r2SCAN predicts that a free-standing 0.45 nm thick (001) film of Cu3Al in Pmmn (with the a axis shorter than b, 4 atomic layers, both faces Al/Cu-terminated and cut 0.77 Å above the next Cu layer, 300 K, current along [010]) (remark: not checked against measurements) has a ballistic conductance per width of 8.21 G₀/nm, a ballistic conductance per cross-sectional area of 1.42 ×10¹⁵ S/m², a ratio to the bulk's ballistic conductance per area of 1.51 and a ratio to the bulk's conductivity (at the same constant relaxation time) of 1.64.
RPBE//rev-vdW-DF2 gives the forward step from cyclo[CCH2CHCHCHCH2CH2CH]* to cyclo[CCHCH2CH2CHCHCHCH]* + H* on the Al/Cu-terminated (101) surface of θ-CuAl2 (remark: not checked against measurements) a reaction energy (each species adsorbed separately) of 0.29 eV.
r²SCAN ΔSCF on r²SCAN+rVV10 geometries predicts that an As atom (bonded to 3 N, and to Cu of the surface) of intact adsorbed As(NMe2)3 on bare Cu(111) (coverage 1.14 per nm²) (remark: not checked against measurements) has a core-level As 3d5/2 binding-energy shift (relative to As bonded to 3 N in gaseous As(NMe2)3, after adding the adsorbate-free surface's work function) of -0.05 eV, an initial-state part of the As 3d5/2 shift (relative to As bonded to 3 N in gaseous As(NMe2)3, after adding the adsorbate-free surface's work function) of 2.48 eV and a final-state (screening) part of the As 3d5/2 shift (relative to As bonded to 3 N in gaseous As(NMe2)3, after adding the adsorbate-free surface's work function) of -2.53 eV.
r²SCAN ΔSCF on r²SCAN+rVV10 geometries gives a C atom (in C6H18N3Sn; bonded to 3 H and N; one of 6 alike) of the adsorbed product of the step O-H* + Sn(NMe2)4 → O-Sn(NMe2)3* + HNMe2 on OH/H-terminated Si(100)-(2×1) (one of each per dimer, all OH on the same side of the dimer row) (adsorption density 0.85 nm⁻²) (remark: its lab check passed, but had no case like this; the surface is metastable, as it has a lower form; the product may have lower forms) a core-level C 1s binding energy (from the vacuum level of the adsorbate-free surface, calibrated to one measured line) of 290.64 eV.
HSE06 predicts that interstitial-type O defect near the boundary of non-crystalline La2O3 on non-crystalline SiO2 (depth of 1.8 Å in amorphous La2O3 from interface 1, 4 La neighbor(s) in charge state +2, 4 La neighbor(s) in charge state -2) (remark: one site in one model; the defect moves or rebonds away from this site; this method missed its lab check) has an isotropic O-17 hyperfine coupling of the atom with the most spin (charge state -1) of -75.2 MHz.
LAK on r²SCAN geometries predicts that an In atom (bonded to 6 O; 3.96 Å from the defect) at an O vacancy holding one H (charge -1; as H on metal; the missing O was bonded to 1 In and 2 Zn; nearest metals Zn at 1.6 Å, Zn at 1.8 Å, In at 1.8 Å, In at 2.8 Å and Zn at 2.8 Å) in a-In–Ga–Zn–O with cation ratio In:Ga:Zn = 1:1:4 (remark: such values missed their lab check, which had only other elements; a learned potential made the glass; metals trap two of the electrons, and in HSE06 such forms are almost never as stable as charge +1) has a quadrupole coupling C_Q of ¹¹⁵In of 168 MHz.
r2SCAN predicts that an O atom (bonded to 4 Zn; 3.05 Å from the defect) at an O vacancy holding one H (charge -1; as H on metal; the missing O was bonded to 1 In and 3 Zn; nearest metals Zn at 1.9 Å, Zn at 2.0 Å, Zn at 2.1 Å, In at 2.6 Å and Zn at 3.1 Å) in amorphous In-Zn oxide (In:Zn = 1:5) (remark: not checked against measurements; a learned potential made the glass; metals trap two of the electrons, and in HSE06 such forms are almost never as stable as charge +1; without the cell's charged background, about 0.2 eV higher per unit of positive charge; with the core hole its sign may differ) has an initial-state O 1s binding-energy shift (relative to its element's mean in the defect-free film) of -0.07 eV and an initial-state O 1s binding-energy shift (relative to the same atom without the defect) of -0.10 eV.
r2SCAN gives interstitial-type O defect near the boundary of non-crystalline HfO2 on non-crystalline InGaZnO4 (3.2 Å into the amorphous HfO2 from interface 2, bonded to 1 Hf + 1 O at charge +2, bonded to 1 Ga + 2 In + 1 Zn at charge -2) (remark: one site in one model; shallow levels aren't counted; the defect moves or rebonds away from this site; its depth differs with its charge) a stable charge with the Fermi level at the VBM of amorphous InGaZnO4 of 0.00 e and a stable charge with the Fermi level at the CBM of amorphous InGaZnO4 of -2 e.
PBEsol ΔSCF on r²SCAN+rVV10 geometries predicts that a Hf atom (in C6H18HfN3; bonded to 3 N, and to Ta of the surface) of the adsorbed product of the step Hf(NMe2)4 → Hf(NMe2)3* + NMe2* on bare Ta(110) (coverage 0.81 per nm²) (remark: its lab check passed, but had no case like this; its calibration, in a metal, may not carry over; the product may have lower forms; less sure for a transition metal in a compound) has a core-level Hf 4f7/2 binding energy (from the Fermi level, calibrated to one measured line) of 14.72 eV.
r²SCAN+rVV10 predicts that HfO2:Be (Pca2₁, 3.12% cation-site substitution, 1.56% of O sites vacant for charge balance) (film orientation (001), biaxial strain +2%, one Hf31BeO63 SQS, switching path: uniform, via Pbcm, oxygen through the cation planes) has a volume per cation site (at the transition state) of 32.69 Å³ and a theoretical band gap (at the transition state) of 3.5 eV.
r²SCAN+rVV10 gives the reaction Hf* + 4 F* + 3 H(Me2amd)(g) → HfF(Me2amd)3(g) + 3 HF(g) (Me2amd = N,N'-dimethylacetamidinate) at the added Hf atom (originally bonded to 6 F) on HfF4(100) with one added HfF4 unit (1.52 nm² cell) (remark: this method missed its lab check on which materials etch) an overall reaction energy per atom removed of 3.36 eV.
PBEsol gives the band of the symmetric Ru-C stretch of CH3 bonded to three Ru (one mode per cell) at the reacting site after the step AlMe3 → AlMe2* + Me* on Ru(0001), with a quarter layer of O in hcp hollows (2×2) (1.0 nm² cell) (remark: such values missed their lab check in r2SCAN+rVV10; the product may have lower forms) a harmonic wavenumber of 393 cm-1.
r2SCAN predicts that the O-La pair (OF–LaCa) in CaF2 in Fm-3m, no. 225 (charge-state-specific ground-state geometry) (remark: not checked against measurements) has a relaxation volume (charge 0) of 10.9 Å³, a slope of the formation energy with tensile biaxial strain in the (001) plane (charge 0) of -87 meV/% and a slope of the formation energy with tensile strain under uniaxial stress along [110] (charge 0) of -23 meV/%.
rev-vdW-DF2//r²SCAN+rVV10 gives the ligand transfer F* + SOCl2 → Cl* + SOFCl, which hands Cl to a top Zr atom (originally bonded to 5 F and 3 O) on fluorinated monoclinic ZrO2(-111), with 18.0 F per nm² (1.33 nm² cell) (remark: not checked against measurements; other bonds change too; the ligand ends on another atom; the starting site has a lower form; the surface is metastable, as it has a lower form) a reaction energy (from the separated reactants to the separated products) of 0.42 eV.
r2SCAN gives an O atom (bonded to 3 Ga; to 1 In and 2 Ga without the defect; 3.75 Å from the defect) at interstitial H (charge -1; as a hydroxyl; nearest metals Ga at 2.3 Å, Zn at 2.4 Å, In at 2.9 Å, Zn at 3.1 Å and In at 3.3 Å) in a-In–Ga–Zn–O with cation ratio In:Ga:Zn = 2:1:2 (remark: not checked against measurements; a learned potential made the glass; the structure isn't a minimum in HSE06; metals trap two of the electrons, and in HSE06 such forms are almost never as stable as charge +1; includes a lasting rearrangement of the glass; without the cell's charged background, about 0.2 eV higher per unit of positive charge; with the core hole its sign may differ) an initial-state O 1s binding-energy shift (relative to its element's mean in the defect-free film) of 0.35 eV and an initial-state O 1s binding-energy shift (relative to the same atom without the defect) of 0.06 eV.
PBEsol gives In2S2Se quintuple layer of α-In2Se3 type (S-In-Se-In-S from the top) (optimized from a polar initial structure, lower metal tetrahedrally and upper metal octahedrally coordinated) (remark: not checked against measurements; another form is lower than the polar one) a valence band maximum relative to the vacuum above of -6.598 eV and a conduction band minimum relative to the vacuum above of -5.850 eV.